Compound & Space group & Case & Functional & Remark & Result \\
\hline
AuCsTe$_2$Se & C2/c & Ag dopant on an Au site, 1 of 6 replaced & HISS & - & calculated maximum gap around the Fermi energy 1.696 eV; calculated E$_{LUMO}$ − E$_{HOMO}$ 1.696 eV \\
Na2NiCrF7 & Imma & neutral Ni-on-Cr antisite, 44-atom cell, from the pure elements & r2SCAN meta-GGA & not the ground state & E$_f$ 4.45 eV \\
ZnZr$_4$Hf(110) surface & P4/mmm & 6.6-Å-thick slab & r2SCAN+SOC & - & workfunction 3.98 eV \\
BiAu$_3$Ca$_2$ & P6/mmm & Na dopant on a Ca site (next to 12 Au and 2 Ca), 1 of 12 replaced & r2SCAN+D3(BJ) & doubtful: it includes the strain energy of another functional's geometry & energy of substitution 1.91 eV \\
Ca$_8$Sr$_4$Ba(110) surface & C2/m & 10.3-Å-thick slab & optB88-vdW & - & calculated band gap 0.00 eV \\
Ga$_3$Au$_4$MgCa$_2$ & P$\bar{4}$m2 & Cu dopant on an Au site (site 1 of 3), 1 of 16 replaced & r2SCAN meta-GGA & - & density of electronic states g(E) within roughly 0.4 eV on either side of the Fermi level 0.440 states/eV per atom \\
orthorhombic PtSi & Pnma & Rh dopant on a Pt site, 12.5% Rh-doped & rev-vdW-DF2 & - & density of electronic states g(E) within roughly 0.4 eV on either side of the Fermi level 0.236 states/eV per atom \\
ZnCuTi$_6$ & P4/mmm & neutral N in an interstitial position, 32 atoms/cell & HISS & - & density of electronic states g(E) within roughly 0.4 eV on either side of the Fermi level 0.784 states/eV per atom \\
ordered Ta$_{0.25}$Nb$_{0.75}$O$_2$(001) surface & Immm & 3.5-Å-thick slab & PBEsol+DMFT & - & calculated band gap 0.00 eV \\
InZn$_2$Y$_8$(110) surface & C2/m & 14.4-Å-thick slab & BEEF-vdW & doubtful: it includes the strain energy of another functional's geometry & surface energy 1.11 J m-2 \\
Fr2Li2ZnHgSe4 & C222 & - & DFT (PBEsol) & - & heat of formation -0.98 eV per atom \\
NiNb$_5$(100) surface & Cmmm & 9.1-Å-thick slab & vdW-DF3-opt2 & - & workfunction 4.59 eV \\
Sc$_2$YN$_3$ & Pmmn & C dopant on a N site (next to 4 Sc and 2 Y), 8.33% C-doped & HSE06 hybrid DFT & doubtful: the run may have ended in a false, metastable or unconverged electronic or spin state & calculated maximum gap around the Fermi energy 0.421 eV; calculated E$_{LUMO}$ − E$_{HOMO}$ 0.000 eV; net spin magnetic moment per cell 0.250 Bohr magnetons; maximum atom-resolved spin moment 0.137 Bohr magnetons \\
Zn$_2$PBr & I$\bar{4}$2d & - & HSE06 hybrid DFT & - & calculated maximum gap around the Fermi energy 2.842 eV; calculated E$_{LUMO}$ − E$_{HOMO}$ 2.842 eV \\
Ni$_6$Ir$_2$Mn(010) surface & P$\bar{1}$ & 8.5-Å-thick slab & DFT-LDA & not the ground state; doubtful: it includes the strain energy of another functional's geometry & surface energy 3.37 J m-2 \\
MnAc$_2$O$_2$Se$_2$ & P$\bar{1}$ & - & r2SCAN+rVV10 & - & maximum atom-resolved spin moment 4.161 Bohr magnetons \\
W2Co3Ni3 & R32 & - & HSE06 hybrid DFT & - & calculated band gap 0.00 eV \\
MgLa2Y & C2/m & - & HSE06 hybrid DFT & - & density of electronic states g(E) within roughly 0.2 eV on either side of the Fermi level 1.014 states/eV per atom \\
Ti5In6 & C2/m & Ta substituting for Ti (site 2 of 3), 1 in 15 & rev-vdW-DF2 & doubtful: it includes the strain energy of another functional's geometry & energy of substitution 1.23 eV \\
Th$_2$S$_2$SeH$_2$ & - & Te dopant on a Se site in a sheet, 1 of 4 replaced & rMS-RPBEl & - & ionisation energy 7.08 eV \\
Al$_3$P$_2$As & P$\bar{4}$m2 & - & DFT-LDA & - & calculated maximum gap around the Fermi energy 1.325 eV; calculated E$_{LUMO}$ − E$_{HOMO}$ 1.325 eV \\
YAu2 & I4/mmm & (001) surface, 13.4 Å film & HSE06 hybrid DFT & - & workfunction 4.64 eV \\
TiPt & P4/mmm & (110) surface, 17.7 Å film & r2SCAN meta-GGA & - & nearest-neighbor distance averaged over all atoms 2.751 angstrom; extent of the slab's atomic coordinates along the surface normal 16.22 angstrom; shortest interatomic contact 2.684 angstrom \\
NiCuO$_2$ & - & (100) slab, film thickness ~7 Å, plane indexed on the ordered lattice, Ag replacing the outermost Cu atoms & BEEF-vdW & - & workfunction 6.31 eV \\